Calculated properties

| formula | space group | system | method | remark | result |
|---|---|---|---|---|---|
| Hf₂VAu | P4/mmm | - | HSE12s | - | elastic Debye temperature 220.6 K |
| K₄AgCl₅ | R-3m | - | DFT (PBEsol) | - | bulk modulus 24 GPa |
| GaAl₄Sb₃As₂ | R3m | - | HSE06 hybrid DFT | - | volume 26.8 Å³/atom |
| AgScSiSe₄ | I-4 | - | HSE06 hybrid DFT | - | calculated band gap 2.43 eV |
| Ti₂WNbRu₄ | P4/mmm | - | HSE06 hybrid DFT | - | formation energy -0.46 eV/atom |
| Y₆Co₄NiPd | I4/mmm | uniaxially strained by +1.2% along [100] | DFT (PBEsol) | without LO-TO splitting | highest zone-center phonon frequency 201 cm-1 |
| ZnAg₃ | Pm-3m | - | DFT-LDA | - | volume 15.4 Å³/atom |
| Ta₃NbRh₄In₂ | Amm2 | -0.8% (010) biaxial strain | r2SCAN+rVV10 | - | density of states within about 0.2 eV of the Fermi level 0.731 states/eV per atom |